[r2SCAN+rVV10] C3H9AlO9 in R-3: effective mass of electrons = 5.70 m0
[r2SCAN] Mg2Ga9Al in P4/mmm: 11 component of the elastic stiffness tensor in Voigt notation = 74.7 GPa, 12 component of the elastic stiffness tensor in Voigt notation = 54.2 GPa, 13 component of the elastic stiffness tensor in Voigt notation = 50.6 GPa, 33 component of the elastic stiffness tensor in Voigt notation = 80.2 GPa, 44 component of the elastic stiffness tensor in Voigt notation = 13.3 GPa, 66 component of the elastic stiffness tensor in Voigt notation = 14.5 GPa